DFT results

Crystal  Space group  Method  Remark  Result
monoclinic SrLi2Se2  C2/c, #15  r2SCAN meta-GGA  -  hole effective mass m_h* harmonically averaged over directions 0.603 m_0
orthorhombic LiMnPO  Pmma, #51  DFT (PBEsol)  -  cell volume per atom 12.6 Å^3/atom
hexagonal MnGeN2 (manganese germanium nitride)  P6_3/mmc, #194  rMS-RPBEl  -  net spin moment 0.68 μB/atom
tetragonal VBPO  P4/nmm, #129  SevenNet-0 (machine-learned potential)  doubtful: it relaxed to a cell whose proportions differ from the given one's by over 8%  lowest Γ-point phonon frequency excluding acoustic modes (imaginary reported as negative) -148.0 cm⁻¹